Simulation summary

Calculations on an In atom (bonded to 5 O; 3.82 Å from the defect) at an O vacancy (charge +2; the missing O was bonded to 2 In and 1 Ga; nearest metals In at 2.4 Å, In at 2.5 Å, Ga at 2.9 Å, Ga at 3.0 Å and Zn at 3.1 Å) in low-density amorphous InGaZnO4 (5.53 g/cm³) with r²SCAN (remark: not checked against measurements; a learned potential made the glass; without the cell's charged background, about 0.2 eV higher per unit of positive charge; with the core hole its sign may differ) yield an initial-state In 1s core-level shift (CLS) from the mean In binding energy in the defect-free film of 0.15 eV and an In 1s binding energy shift without final-state effects, relative to the same atom in the absence of the defect of 0.17 eV.